HfZrO4 (#12) was studied in MACE-MPA-0 (machine-learned potential), where its volume per atom equals 11.2 Å3/atom.